## ordered Mo<sub>0.5</sub>W<sub>0.5</sub>Pt<sub>2</sub> (C2/m), +0.8% biaxial strain in the (100) plane
DFT-PBEsol results
density of states within about 0.2 eV of the Fermi level: 0.573 states/eV per atom
energy relative to the unstrained cell: 3.714 meV/atom
mean in-plane stress, positive in tension: 4.894 GPa

## Co<sub>3</sub>Cu<sub>5</sub> (P4/mmm)
DFT-PBEsol results
density of states within about 0.2 eV of the Fermi level: 0.884 states/eV per atom
spin polarisation near the Fermi level: -62.21 %
largest spin moment on one atom: 1.606 μB
orbital moment of the most magnetic element: 0.091 μB

## vanadium monoselenide (P6<sub>3</sub>/mmc)
v2-sregTM results
remark: not the ground state
density of states within about 0.2 eV of the Fermi level: 0.384 states/eV per atom
mean Fermi velocity: 2.856 10⁵ m/s
spin polarisation near the Fermi level: 9.86 %
largest spin moment on one atom: 2.479 μB

## ordered Sb<sub>0.5</sub>P<sub>0.5</sub>As<sub>2</sub>Al<sub>2</sub> (Imm2)
SCAN results
density of states within about 0.2 eV of the Fermi level: 0.218 states/eV per atom

## Ta<sub>2</sub>Au<sub>3</sub> (I4/mmm), +2% uniaxial strain along [100], other dimensions held
DFT-r2SCAN results
density of states within about 0.2 eV of the Fermi level: 0.577 states/eV per atom
uniaxial stress, positive in tension: 5.744 GPa

## Fe<sub>6</sub>GaCd (P4/mmm), on the lattice of Fe6GaIn
WC results
density of states within about 0.2 eV of the Fermi level: 0.667 states/eV per atom
spin polarisation near the Fermi level: -67.95 %
largest spin moment on one atom: 2.616 μB

## Ca<sub>2</sub>N<sub>2</sub>Br (C2/c)
LAK results
remark: doubtful: the average over energy may be far from the value at the Fermi level itself, and can even change the other way
density of states within about 0.2 eV of the Fermi level: 0.323 states/eV per atom

## MoCoNi<sub>2</sub> (P4/mmm)
MS1 results
density of states within about 0.2 eV of the Fermi level: 1.385 states/eV per atom
mean Fermi velocity: 2.114 10⁵ m/s